CaMg3Pt (P21/m) by r²SCAN -> resistivity times mean free path along worst axis 19.3 ×10⁻¹⁶ Ω m²
ZrPt₅P (P4/mmm) by r²SCAN -> resistivity times mean free path along worst axis 34.3 ×10⁻¹⁶ Ω m²